Calculated properties

According to binary-encounter-Bethe (BEB) theory on Hartree-Fock orbitals with an ωB97M-V threshold, gaseous V(OMe)4 (name: tetramethoxovanadium) (remark: not checked against measurements; Hartree-Fock's electronic state may differ from DFT's) has a total ionization cross section at an incident electron energy of 8 eV of 0.0320 Å², a total ionization cross section at an incident electron energy of 10 eV of 0.369 Å², a total ionization cross section at an incident electron energy of 12 eV of 0.688 Å², a total ionization cross section at an incident electron energy of 15 eV of 2.07 Å², a total ionization cross section at an incident electron energy of 20 eV of 5.61 Å² and a total ionization cross section at an incident electron energy of 30 eV of 12.0 Å².

At the binary-encounter-Bethe (BEB) theory on Hartree-Fock orbitals with an ωB97M-V threshold level, gaseous Mo(NMe2)3 (name: tris(dimethylamido)molybdenum) (remark: not checked against measurements; Hartree-Fock's electronic state may differ from DFT's) shows a total ionization cross section at an incident electron energy of 8 eV of 0.0973 Å², a total ionization cross section at an incident electron energy of 10 eV of 0.660 Å², a total ionization cross section at an incident electron energy of 12 eV of 1.84 Å², a total ionization cross section at an incident electron energy of 15 eV of 4.26 Å², a total ionization cross section at an incident electron energy of 20 eV of 10.1 Å² and a total ionization cross section at an incident electron energy of 30 eV of 19.0 Å².

At the binary-encounter-Bethe (BEB) theory on Hartree-Fock orbitals with an ωB97M-V threshold level, gaseous Ru(EtCp)Et(CO)2 (name: dicarbonyl(ethyl)(ethylcyclopentadienyl)ruthenium) (remark: not checked against measurements; Hartree-Fock's electronic state may differ from DFT's) shows a total ionization cross section at an incident electron energy of 8 eV of 0.00237 Å², a total ionization cross section at an incident electron energy of 10 eV of 0.540 Å², a total ionization cross section at an incident electron energy of 12 eV of 1.59 Å², a total ionization cross section at an incident electron energy of 15 eV of 3.93 Å², a total ionization cross section at an incident electron energy of 20 eV of 9.81 Å² and a total ionization cross section at an incident electron energy of 30 eV of 19.6 Å².

At the binary-encounter-Bethe (BEB) theory on Hartree-Fock orbitals with an ωB97M-V threshold level, gaseous BMe(OH) (name: hydroxo(methyl)boron) (remark: not checked against measurements) shows a total ionization cross section at an incident electron energy of 8 eV of 0.0549 Å², a total ionization cross section at an incident electron energy of 10 eV of 0.328 Å², a total ionization cross section at an incident electron energy of 12 eV of 0.570 Å², a total ionization cross section at an incident electron energy of 15 eV of 0.928 Å², a total ionization cross section at an incident electron energy of 20 eV of 2.27 Å² and a total ionization cross section at an incident electron energy of 30 eV of 4.36 Å².

According to binary-encounter-Bethe (BEB) theory on Hartree-Fock orbitals with an ωB97M-V threshold, gaseous MgI (name: magnesium monoiodide) (remark: not checked against measurements) has a total ionization cross section at an incident electron energy of 8 eV of 0.182 Å², a total ionization cross section at an incident electron energy of 10 eV of 0.880 Å², a total ionization cross section at an incident electron energy of 12 eV of 2.39 Å², a total ionization cross section at an incident electron energy of 15 eV of 4.53 Å², a total ionization cross section at an incident electron energy of 20 eV of 6.83 Å² and a total ionization cross section at an incident electron energy of 30 eV of 8.88 Å².

At the binary-encounter-Bethe (BEB) theory on Hartree-Fock orbitals with an ωB97M-V threshold level, gaseous Ti(NH2)2(NMe2) (name: diamido(dimethylamido)titanium) (remark: not checked against measurements; Hartree-Fock's electronic state may differ from DFT's) shows a total ionization cross section at an incident electron energy of 8 eV of 0.280 Å², a total ionization cross section at an incident electron energy of 10 eV of 0.640 Å², a total ionization cross section at an incident electron energy of 12 eV of 1.46 Å², a total ionization cross section at an incident electron energy of 15 eV of 3.03 Å², a total ionization cross section at an incident electron energy of 20 eV of 6.48 Å² and a total ionization cross section at an incident electron energy of 30 eV of 11.5 Å².

According to binary-encounter-Bethe (BEB) theory on Hartree-Fock orbitals with an ωB97M-V threshold, gaseous SnH(NMe2)2 (name: bis(dimethylamido)hydridotin) (remark: not checked against measurements; its ionization threshold is unsure) has a total ionization cross section at an incident electron energy of 8 eV of 0.179 Å², a total ionization cross section at an incident electron energy of 10 eV of 0.722 Å², a total ionization cross section at an incident electron energy of 12 eV of 1.57 Å², a total ionization cross section at an incident electron energy of 15 eV of 3.38 Å², a total ionization cross section at an incident electron energy of 20 eV of 7.61 Å² and a total ionization cross section at an incident electron energy of 30 eV of 13.9 Å².

According to binary-encounter-Bethe (BEB) theory on Hartree-Fock orbitals with an ωB97M-V threshold, gaseous WMe4 (name: tetramethyltungsten) (remark: not checked against measurements; Hartree-Fock's electronic state may differ from DFT's) has a total ionization cross section at an incident electron energy of 8 eV of 0.274 Å², a total ionization cross section at an incident electron energy of 10 eV of 0.769 Å², a total ionization cross section at an incident electron energy of 12 eV of 1.40 Å², a total ionization cross section at an incident electron energy of 15 eV of 3.17 Å², a total ionization cross section at an incident electron energy of 20 eV of 7.54 Å² and a total ionization cross section at an incident electron energy of 30 eV of 13.2 Å².

At the binary-encounter-Bethe (BEB) theory on Hartree-Fock orbitals with an ωB97M-V threshold level, gaseous ZrCl(NMe2) (name: chloro(dimethylamido)zirconium) (remark: not checked against measurements; Hartree-Fock's electronic state may differ from DFT's; a ground state's spin is unsure) shows a total ionization cross section at an incident electron energy of 8 eV of 0.483 Å², a total ionization cross section at an incident electron energy of 10 eV of 1.16 Å², a total ionization cross section at an incident electron energy of 12 eV of 2.00 Å², a total ionization cross section at an incident electron energy of 15 eV of 3.94 Å², a total ionization cross section at an incident electron energy of 20 eV of 7.36 Å² and a total ionization cross section at an incident electron energy of 30 eV of 11.9 Å².

According to binary-encounter-Bethe (BEB) theory on Hartree-Fock orbitals with an ωB97M-V threshold, gaseous InMe(NEt2) (name: (diethylamido)(methyl)indium) (remark: not checked against measurements) has a total ionization cross section at an incident electron energy of 8 eV of 0.177 Å², a total ionization cross section at an incident electron energy of 10 eV of 0.759 Å², a total ionization cross section at an incident electron energy of 12 eV of 1.56 Å², a total ionization cross section at an incident electron energy of 15 eV of 3.32 Å², a total ionization cross section at an incident electron energy of 20 eV of 7.64 Å² and a total ionization cross section at an incident electron energy of 30 eV of 13.8 Å².

According to binary-encounter-Bethe (BEB) theory on Hartree-Fock orbitals with an ωB97M-V threshold, gaseous GaMe(NMe2) (name: (dimethylamido)(methyl)gallium) (remark: not checked against measurements) has a total ionization cross section at an incident electron energy of 8 eV of 0.114 Å², a total ionization cross section at an incident electron energy of 10 eV of 0.564 Å², a total ionization cross section at an incident electron energy of 12 eV of 1.20 Å², a total ionization cross section at an incident electron energy of 15 eV of 2.38 Å², a total ionization cross section at an incident electron energy of 20 eV of 5.38 Å² and a total ionization cross section at an incident electron energy of 30 eV of 9.66 Å².

At the binary-encounter-Bethe (BEB) theory on Hartree-Fock orbitals with an ωB97M-V threshold level, gaseous Mo(acac)2 (name: bis(acetylacetonato)molybdenum) (remark: not checked against measurements; Hartree-Fock's electronic state may differ from DFT's) shows a total ionization cross section at an incident electron energy of 8 eV of 0.204 Å², a total ionization cross section at an incident electron energy of 10 eV of 0.881 Å², a total ionization cross section at an incident electron energy of 12 eV of 2.09 Å², a total ionization cross section at an incident electron energy of 15 eV of 4.44 Å², a total ionization cross section at an incident electron energy of 20 eV of 10.7 Å² and a total ionization cross section at an incident electron energy of 30 eV of 20.8 Å².